r²SCAN gives Mg2Cd [Cmcm, #63] a net magnetization of 0.0 μB/atom.

r2SCAN+rVV10 predicts that Zn(OH)I [Cc, #9] has a static relative permittivity of 6.

optB86b-vdW predicts that TeSe2 [R-3m, #166] has a mean atomic volume of 28 A^3/atom.

vdW-DF-cx gives Tm2GeI2 [R-3m, #166] a ΔHf of -1.2 eV atom⁻¹.

r²SCAN predicts that ReMnB4 [P-6m2] has a ρ_calc of 9.29 g/cm3, an E_hull (compound itself excluded from the hull) of 64 meV per atom, a cohesive energy Ec of 6.26 eV atom⁻¹ and a total DOS at the Fermi energy of 0.22 per eV per atom.

r²SCAN predicts that Pd3Pt5P [Cmcm, #63] has a ΔHf of -0.2 eV atom⁻¹.

Boltzmann equation in PET-MAD, on a structure that the potential relaxed and DFT didn't gives barium bromide (BaBr2) [P4/n, #85] (temperature: 300) a κC/(κP + κC) at 300 K (phonon BTE, ML potential) of 46 %, a fractional four-phonon scattering rate Γ4/Γ_tot of heat-carrying phonons at 300 K from the Boltzmann transport equation (BTE) using an ML interatomic potential of 11 % and a MLIP-BTE mean free path Λ50 at 50% thermal conductivity accumulation at 300 K of 8.3 nm.

r²SCAN predicts that BiAuO3 [Pnma, #62] has an E_hull (compound itself excluded from the hull) of 37 meV per atom.